SnSi2 (space group #141) by GFN1-xTB (tight binding) (remark: doubtful: it relaxed to a cell whose proportions differ from the given one's by over 8%) → enthalpy of mixing ΔH_mix with respect to pure I41/amd tin and I41/amd silicon -128.1 meV/atom